First-principles data

When Sn₂Si₆C₇Ge in P3m1, #156 is calculated with r2SCAN meta-GGA, the density of states N(E) averaged over approximately EF ± 0.4 eV is 0.094 states/eV per atom.

We ran DFT-LDA on the Ag_Cu defect (site 1 of 2) in Cu3Ti-type Cu₃Sn (16.7% Ag) and found that its density of states N(E) averaged over approximately EF ± 0.4 eV is 0.246 states/eV per atom.

We ran DFT (PBEsol) on GeAs (germanium arsenide) in P4/mmm, #123 and found that its density of states N(E) averaged over approximately EF ± 0.4 eV is 0.409 states/eV per atom and its alloy formation energy referenced to the Pm3̄m phases of germanium and arsenic is -50.63 meV/atom.

We ran r2SCAN meta-GGA on the Cd_Sn defect in Ni₄AuCuSn₂ in R3̄m, #166 (1 in 8) and found that its density of states N(E) averaged over approximately EF ± 0.4 eV is 0.545 states/eV per atom.

When Nb₃Al₈ in C2/m, #12 is calculated with DFT (PBE), the density of states N(E) averaged over approximately EF ± 0.4 eV is 0.427 states/eV per atom.

When the Cd_Au defect (next to 5 In and 3 Sn) in Au₂In₃Sn in R3̄m, #166 (8.33% Cd) is calculated with DFT (PBE), the density of states N(E) averaged over approximately EF ± 0.4 eV is 0.340 states/eV per atom.

When the V_Ti× defect in Zr₂TiN₃ in I4/mmm, #139 (30-atom cell) is calculated with r2SCAN meta-GGA, the density of states N(E) averaged over approximately EF ± 0.4 eV is 0.266 states/eV per atom.

When the V_Y× defect in Mg₂Y Laves phase (36-atom cell) is calculated with optB88-vdW, the density of states N(E) averaged over approximately EF ± 0.4 eV is 1.084 states/eV per atom.

When a neutral Pd-on-Se antisite in PdSe2 in Pa-3 (24-atom cell) is calculated with DFT (PBE), the density of states N(E) averaged over approximately EF ± 0.4 eV is 0.599 states/eV per atom.

We ran DFT (PBEsol) on the Ga_Si defect in ordered Sn₀.₁₂₅Ge₀.₇₅Si₀.₁₂₅ in P3m1, #156 (1 in 4) (remark: doubtful) and found that its density of states N(E) averaged over approximately EF ± 0.4 eV is 0.105 states/eV per atom.

We ran DFT (PBEsol) on the Ti_Ta defect in ordered Ta₀.₅Nb₀.₅C in P4/mmm, #123 (12.5% Ti) and found that its density of states N(E) averaged over approximately EF ± 0.4 eV is 0.331 states/eV per atom.

When rock-salt indium monotelluride is calculated with AM05, the density of states N(E) averaged over approximately EF ± 0.4 eV is 0.417 states/eV per atom.

We ran r2SCAN meta-GGA on a 2D slab of SnSeTe and found that its density of states N(E) averaged over approximately EF ± 0.4 eV is 0.280 states/eV per atom.

We ran r2SCAN meta-GGA on the In_Si defect (site 3 of 3) in Si₅C₃Ge₂ in I4̄m2, #119 (10% In) and found that its density of states N(E) averaged over approximately EF ± 0.4 eV is 0.131 states/eV per atom.

We ran r2SCAN meta-GGA on dhcp palladium and found that its density of states N(E) averaged over approximately EF ± 0.4 eV is 1.766 states/eV per atom.

We ran DFT (PBE) on Ag substituting for Pb in PbSn in R-3m (1 in 16) (remark: doubtful: the k-mesh, or the interpolation on it, may be too coarse) and found that its density of states N(E) averaged over approximately EF ± 0.4 eV is 0.592 states/eV per atom.

When the Sb_S defect in Pt₃SSe₅ in P3m1, #156 (1 in 4) is calculated with PBE+D3(BJ), the density of states N(E) averaged over approximately EF ± 0.4 eV is 0.249 states/eV per atom.

When Ag4Li3Zn in Im-3m is calculated with r2SCAN meta-GGA, the density of states N(E) averaged over approximately EF ± 0.4 eV is 0.287 states/eV per atom.

When MgNi₄S₈ in R3̄m, #166 is calculated with r2SCAN meta-GGA (remark: doubtful), the density of states N(E) averaged over approximately EF ± 0.4 eV is 0.473 states/eV per atom.

When WSiC2 in R3m is calculated with DFT-LDA, the density of states N(E) averaged over approximately EF ± 0.4 eV is 0.403 states/eV per atom.

When Ti substituting for Nb (next to 3 C and 3 N) in Nb5C2N3 in P-6m2 (20% Ti) is calculated with r2SCAN meta-GGA, the density of states N(E) averaged over approximately EF ± 0.4 eV is 0.433 states/eV per atom, the spin polarization ratio near the Fermi energy is 10.52 %, the net spin magnetic moment per cell is 0.510 μB and the maximum site-projected spin moment is 0.221 μB.

We ran DFT-LDA on the Mn_Ti defect in TiN (titanium mononitride) (1 in 16) and found that its density of states N(E) averaged over approximately EF ± 0.4 eV is 0.466 states/eV per atom, its spin polarization ratio near the Fermi energy is 10.00 %, its net spin magnetic moment per cell is 2.962 μB and its maximum site-projected spin moment is 2.274 μB.

When Pb₂Si₄C₅Ge in Cm, #8 is calculated with r2SCAN meta-GGA, the density of states N(E) averaged over approximately EF ± 0.4 eV is 0.068 states/eV per atom.

When YAu₄Ag in F4̄3m, #216 is calculated with DFT (PBEsol), the density of states N(E) averaged over approximately EF ± 0.4 eV is 0.479 states/eV per atom.